{"compound": "AlF4K", "space_group": "P4/mbm", "system": "neutral F_i defect, relative to the pure elements, supercell of 24 atoms", "method": "DFT (PBEsol)", "defect formation enthalpy ΔHf [eV]": 1.06}
{"compound": "MgO4Pb3", "space_group": "P4mm", "system": "neutral V_O defect (2-fold site), relative to the pure elements, supercell of 32 atoms", "method": "DFT-LDA", "remark": "doubtful: it includes the strain energy of another functional's geometry", "defect formation enthalpy ΔHf [eV]": 5.00}
{"compound": "defect chalcopyrite HgIn2Te4", "space_group": "I-4", "system": "neutral H interstitial, 35-atom cell, from the pure elements", "method": "DFT (PBEsol)", "defect formation enthalpy ΔHf [eV]": 1.27}
{"compound": "LuO6ScY2", "space_group": "R3", "system": "neutral Sc_Y defect (site 1 of 2), relative to the pure elements, supercell of 30 atoms", "method": "DFT (PBE)", "remark": "doubtful: it includes the strain energy of another functional's geometry", "defect formation enthalpy ΔHf [eV]": 0.16}
{"compound": "ordered InTe0.25Se0.5S0.25", "space_group": "P3m1", "system": "neutral S_Te defect, relative to the pure elements, supercell of 32 atoms", "method": "r²SCAN+rVV10", "remark": "doubtful: it includes the strain energy of another functional's geometry", "defect formation enthalpy ΔHf [eV]": -0.79}
{"compound": "BrHSr", "space_group": "P4/nmm", "system": "neutral V_H defect, relative to the pure elements, supercell of 24 atoms", "method": "AM05", "remark": "doubtful: it includes the strain energy of another functional's geometry", "defect formation enthalpy ΔHf [eV]": 1.78}
{"compound": "Cu2NF", "space_group": "P-4m2", "system": "neutral Cu vacancy, 32-atom cell, from the pure elements", "method": "DFT (PBE)", "defect formation enthalpy ΔHf [eV]": 1.10}
{"compound": "B20 CoGe", "space_group": "P213", "system": "neutral Ge vacancy, 32-atom cell, Co-rich", "method": "DFT-LDA", "remark": "doubtful: it includes the strain energy of another functional's geometry", "defect formation enthalpy ΔHf [eV]": 1.59}
{"compound": "N2SiZn", "space_group": "P3m1", "system": "neutral Zn_i defect, relative to the pure elements, supercell of 36 atoms", "method": "DFT (PBEsol)", "remark": "doubtful: it includes the strain energy of another functional's geometry", "defect formation enthalpy ΔHf [eV]": 4.89}
{"compound": "AlAsGa2Sb2", "space_group": "Cm", "system": "neutral V_Ga defect (site 3 of 4), relative to the pure elements, supercell of 36 atoms", "method": "DFT (PBE)", "remark": "doubtful", "defect formation enthalpy ΔHf [eV]": 2.16}
{"compound": "MgMn3Te4", "space_group": "P-4m2", "system": "neutral V_Mn defect (site 1 of 2), relative to the pure elements, supercell of 32 atoms", "method": "PET-OMat-S (machine-learned potential)", "remark": "doubtful", "defect formation enthalpy ΔHf [eV]": 0.75}
{"compound": "BN", "space_group": "Cmc2_1", "system": "neutral B_i defect, +1% biaxial (11-20) strain, 32-atom supercell, N-rich conditions", "method": "DFT (PBEsol)", "defect formation enthalpy ΔHf [eV]": 13.75}